First-principles data

formula & symmetry & functional & result \\
\hline
trigonal AgNbMoO$_{6}$ & P-31c, #163 & r²SCAN & mean net atomic charge of Ag from Bader analysis 0.88 e; mean net atomic charge of Nb from Bader analysis 2.84 e; mean net atomic charge of Mo from Bader analysis 2.82 e; mean net atomic charge of O from Bader analysis -1.09 e \\
rhombohedral Ba$_{2}$CuAl & R3m, #160 & r²SCAN+rVV10 & ħω_p 2.74 eV; rms electron group velocity at E$_{F}$ 4.11 ×10⁵ m/s; ρλ 28.7 ×10⁻¹⁶ Ω m²; ω$_{p}$,min 2.15 eV; maximum plasma frequency 2.99 eV; ρ × λ (best axis) 25.0 ×10⁻¹⁶ Ω m² \\
Fe3Zn22 & C2/m & r²SCAN & ħω_p 4.58 eV; rms electron group velocity at E$_{F}$ 6.63 ×10⁵ m/s; ρλ 19.7 ×10⁻¹⁶ Ω m²; ω$_{p}$,min 4.20 eV; maximum plasma frequency 4.88 eV; ρ × λ (best axis) 17.3 ×10⁻¹⁶ Ω m² \\
monoclinic Sr$_{2}$Pd$_{2}$In & C2/c, #15 & r²SCAN & unscreened intraband plasma energy 2.63 eV; minimum unscreened plasma energy over polarizations 2.03 eV; energy of the lowest plasmon mode 6.85 eV; plasmonic quality factor −ε$_{1}$/ε$_{2}$ at 633 nm 0.55; absorptance averaged over the solar spectrum in the opaque limit 39 %; visible light transmittance of a 10 nm film 40 % \\
rhombohedral Mg$_{3}$MnI$_{8}$ & R-3m, #166 & r²SCAN+U+rVV10 & unsigned on-site spin magnetic moment (Mn, w/ SOC) 4.62 μB \\
rhombohedral LaPtAl$_{4}$Ge$_{2}$ & R-3m, #166 & r²SCAN & mean net atomic charge of La from Bader analysis 1.51 e; mean net atomic charge of Pt from Bader analysis -4.42 e; mean net atomic charge of Al from Bader analysis 1.86 e; mean net atomic charge of Ge from Bader analysis -2.27 e \\
tetragonal K$_{3}$BeF$_{5}$ & I4/mcm, #140 & r²SCAN & m$_{e}$* 0.56 mₑ \\
PtRb$_2$Cl$_2$F$_4$ & I4/mmm & r²SCAN+SOC & spin splitting of the valence band 0.00 meV; valence-band spin-splitting constant 0.00 eV Å; conduction-band spin splitting 0.00 meV; k-linear conduction-band spin-splitting coefficient 0.00 eV Å \\